Calculated properties

According to r2SCAN+U, Cs2CuPu3O12 in P-1 has an absolute difference between majority- and minority-spin VBM energies of 0.27 eV and a conduction band edge splitting ΔEc between spin channels of 0.00 eV.
At the r2SCAN+rVV10 level, Tl3La2CeS6 in No. 12 shows an absolute difference between majority- and minority-spin VBM energies of 1.05 eV and a conduction band edge splitting ΔEc between spin channels of 0.26 eV.
According to r2SCAN+U, Tl2LaCu3F12 in No. 2 has an absolute difference between majority- and minority-spin VBM energies of 0.11 eV and a conduction band edge splitting ΔEc between spin channels of 1.77 eV.
According to r2SCAN+U, BaLa8CoSi6O26 in No. 1 has an absolute difference between majority- and minority-spin VBM energies of 0.18 eV and a conduction band edge splitting ΔEc between spin channels of 0.84 eV.
According to r2SCAN+rVV10, C16H28N2NiO8 in No. 2 has an absolute difference between majority- and minority-spin VBM energies of 0.84 eV and a conduction band edge splitting ΔEc between spin channels of 2.52 eV.
At the r2SCAN+U level, TlCaCrF6 in Imma shows an absolute difference between majority- and minority-spin VBM energies of 1.23 eV and a conduction band edge splitting ΔEc between spin channels of 1.26 eV.
According to r2SCAN, ZnZr2F11 in No. 15 has an absolute difference between majority- and minority-spin VBM energies of 0.01 eV and a conduction band edge splitting ΔEc between spin channels of 5.22 eV.
At the r2SCAN level, MgCr2V2S8 in Imm2 shows an absolute difference between majority- and minority-spin VBM energies of 0.44 eV and a conduction band edge splitting ΔEc between spin channels of 0.38 eV.
At the r2SCAN+rVV10 level, CsAgPu2S4 in No. 63 shows an absolute difference between majority- and minority-spin VBM energies of 1.26 eV and a conduction band edge splitting ΔEc between spin channels of 0.96 eV.
At the r2SCAN+U level, KNi3AlSi3O10(OH)2 in No. 1 shows an absolute difference between majority- and minority-spin VBM energies of 0.80 eV and a conduction band edge splitting ΔEc between spin channels of 0.06 eV.
According to r2SCAN+rVV10, C14H14Cl2CoN4 in No. 4 has an absolute difference between majority- and minority-spin VBM energies of 0.81 eV and a conduction band edge splitting ΔEc between spin channels of 1.44 eV.
At the r2SCAN+U level, CrVO3 in No. 1 shows an absolute difference between majority- and minority-spin VBM energies of 0.16 eV and a conduction band edge splitting ΔEc between spin channels of 0.29 eV.
According to r2SCAN, GaGeV8S16 in P-4m2 has an absolute difference between majority- and minority-spin VBM energies of 0.13 eV and a conduction band edge splitting ΔEc between spin channels of 0.10 eV.
At the r2SCAN+U level, CuMn2CrO6 in No. 1 shows an absolute difference between majority- and minority-spin VBM energies of 1.30 eV and a conduction band edge splitting ΔEc between spin channels of 1.91 eV.
At the r2SCAN level, CrAsTe in No. 29 shows an absolute difference between majority- and minority-spin VBM energies of 0.16 eV and a conduction band edge splitting ΔEc between spin channels of 0.54 eV.
According to r2SCAN+U, Fe5Ti3O12 in No. 1 has an absolute difference between majority- and minority-spin VBM energies of 0.04 eV and a conduction band edge splitting ΔEc between spin channels of 0.00 eV.